Computed values

With r2SCAN+U+rVV10, we obtain for monoclinic W2FeCl10 (C2/c, #15) a magnetic moment per atom of 0.0 μ_B/atom.
Calculations on trigonal SnEuSbO6 (P312, #149) with r²SCAN yield a volume per atom of 14 Å^3/atom.
Calculations on MgSiF6 (R-3) with r²SCAN yield a K/G of 0.73, a longitudinal sound velocity of 5.47 km/s, a transverse elastic wave velocity vt of 3.81 km/s, an average acoustic velocity of 4.14 km/s, a Debye temperature θD of 550 K and a lower limit of lattice thermal conductivity of 1.5 W m-1 K-1.
Calculations on tetragonal Ir3Hf2Ca (P4/mmm, #123) with r²SCAN yield an ε1 at 633 nm of -5.5 and an optical dielectric constant (imaginary part, 633 nm) of 14.
With r²SCAN, we obtain for orthorhombic ZrScSe2 (Imm2, #44) (remark: metallic, and in good metals electrons carry most of the heat) a K/G of 1.53, a longitudinal sound velocity of 5.70 km/s, a transverse elastic wave velocity vt of 3.37 km/s, an average acoustic velocity of 3.73 km/s, a Debye temperature θD of 407 K and a lower limit of lattice thermal conductivity of 0.93 W m-1 K-1.
With r²SCAN, we obtain for cubic TaBaS3 (Pm-3m, #221) a number of electrons in occupied 5p states per Ba atom of 6.0, an occupied Ba 5p band center relative to the Fermi level of -13.97 eV, a number of electrons in occupied 5d states per Ta atom of 3.9, a number of electrons in occupied 3p states per S atom of 4.9 and an occupied S 3p band center relative to the Fermi level of -4.06 eV.
Calculations on monoclinic Ga2Co2La2N (C2/m, #12) with r²SCAN yield a calculated band gap of 0.0 eV.
Calculations on tetragonal ordered Hf0.25Zr0.5Ti0.25 (I-4m2, #119) with r²SCAN yield a ħω_p of 4.64 eV, a root-mean-square Fermi velocity of 3.64 ×10⁵ m/s, a product of resistivity and mean free path of 8.84 ×10⁻¹⁶ Ω m², a minimum plasma energy ħω_p of 4.54 eV, a plasma frequency along the direction where it is highest of 4.83 eV and a resistivity scaling figure of merit ρλ for the best axis of 8.72 ×10⁻¹⁶ Ω m².
Calculations on rhombohedral PaPbBr6 (R-3, #148) with r2SCAN+rVV10 shifted to the HSE06 gap yield a direct absorption edge (α = 1 μm⁻¹) of 4.62 eV, a calculated optical absorption onset relative to Eg of 1.55 eV, a direct absorption edge (α = 10 μm⁻¹) of 5.22 eV, a direct-transition absorption coefficient α(589 nm) of 0.00 per μm and an ideal solar cell efficiency for a 0.5 μm thick absorber with direct absorption only of 0.6 %.
With r2SCAN+rVV10, we obtain for triclinic C16H17IN2O3 (P-1, #2) a first-neighbor distance r(C–I) of 2.09 angstrom.
With r²SCAN, we obtain for tetragonal InRhSc2 (P4/mmm, #123) an elastic constant C11 of 140 GPa, an elastic constant C12 of 64.0 GPa, an elastic constant C13 of 82.7 GPa, an elastic constant C33 of 109 GPa, an elastic constant C44 of 55.3 GPa and an elastic constant C66 of 43.3 GPa.
With r2SCAN+rVV10, we obtain for orthorhombic CuLaSrTe3 (Cmcm, #63) an average Bader volume per Sr atom of 20.9 Å^3, an average Bader volume per La atom of 22.7 Å^3, an average Bader volume per Cu atom of 16.9 Å^3 and an average Bader volume per Te atom of 43.0 Å^3.
Calculations on filled skutterudite Fe4SrP12 with r²SCAN yield an ε1 at 633 nm of 19 and an optical dielectric constant (imaginary part, 633 nm) of 4.5.
With r²SCAN, we obtain for cubic Rh3GdC (Pm-3m, #221) a modulus of rigidity of 75.2 GPa, a tensile modulus of 201 GPa, a Poisson ratio (ν) of 0.34, a ρ_calc of 11 g cm⁻³, a B of 210 GPa and a universal anisotropy factor AU of 0.00.
Calculations on cubic Al6Ni2Y3 (Im-3m, #229) with r²SCAN yield an ε″ (interband, 3 eV) of 16 and an ε″ (interband, 5 eV) of 6.9.
Calculations on orthorhombic MnCoO4 (Pmc2_1, #26) with r2SCAN+U+rVV10 yield a first-neighbor distance r(Co–O) of 1.87 angstrom and a first-neighbor distance r(Mn–O) of 1.90 angstrom.